We ran SevenNet-l3i5 (machine-learned potential) on Ir$_{2}$CoAl$_{4}$ (No. 166) (remark: without LO-TO splitting) and found that its top optical phonon is 317 cm⁻¹.
We ran MACE-MPA-0 (machine-learned potential) on K2O4PtRb (No. 119) (remark: without LO-TO splitting) and found that its top optical phonon is 674 cm⁻¹.